DFT results

K2AgBi in Cmcm, -1.5% uniaxial deformation along [100] / DFT (PBEsol) / computed lowest direct bandgap: 0.940 eV
ZnPtF6 in R-3 / GW (G₀W₀@PBE) / computed lowest direct bandgap: 5.125 eV
ordered SnS0.5Se0.25Te0.25 in Pmm2, using the Pb4S2SeTe cell parameters / rev-vdW-DF2 (remark: doubtful: the gap is so narrow that the bands may be crossed or inverted) / computed lowest direct bandgap: 0.380 eV
wurtzite beryllium oxide in P6_3mc, +3.6% (0001) biaxial strain / DFT-LDA / computed lowest direct bandgap: 6.588 eV [expt.: unstrained BeO (wurtzite, P63mc): band gap = 10.5 eV (approximate value)]